Calculated properties

We ran GGA-PBEsol on CaC2 (I4/mmm) (+1.5% biaxial strain parallel to (001)) and found that its a-axis length is 3.882 angstrom, its unit-cell edge length c is 6.333 angstrom, its volumetric mass density is 2.230 g cm⁻³, its average distance from each atom to its closest neighbor is 1.686 angstrom, its minimum first-shell coordination distance d_min of C is 1.262 angstrom and its longest C bond length in the first coordination shell is 1.262 angstrom. In experiments on unstrained CaC2 (I4/mmm), a = 3.88 Å and the density is 2.2 g/cm³ (298 K).
We ran BEEF-vdW on BaMg2LaNi (P4/mmm) and found that its density of states within about 0.2 eV of the Fermi energy is 0.628 states/eV per atom.
When Cs2AgAuTe2 (P-6m2) is calculated with WC, the enthalpy of formation is -0.70 eV/atom.
We ran GGA-PBEsol on Pd6CoAl2 (Fmmm) (+2% biaxial strain parallel to (001)) and found that its density of states within about 0.2 eV of the Fermi energy is 0.805 states/eV per atom, its electron spin polarization in an energy window around E_F is -59.05 %, its max. atomic spin moment m_s is 1.751 Bohr magnetons, its energy relative to the unstrained structure is 6.090 meV per atom and its mean in-plane stress (negative in compression) is 3.387 GPa.
When V2Ru (P-3m1) is calculated with WC, the density of states within about 0.2 eV of the Fermi energy is 0.749 states/eV per atom and the average band velocity magnitude at E_F is 4.310 10⁵ m/s.
When NiAg2Cu4 (R3m) is calculated with GGA-PBEsol (remark: doubtful), the max. atomic spin moment m_s is 0.000 Bohr magnetons.
When Si2CN4 (Aea2) (-4.5% biaxial strain in the (010) plane) is calculated with GGA-PBEsol, the energy relative to the unstrained structure is 28.11 meV per atom and the mean in-plane stress (negative in compression) is -7.611 GPa.
We ran HSE06 on AgPt3Cu2Al3 (Pmm2) and found that its computed E_gap is 0.00 eV.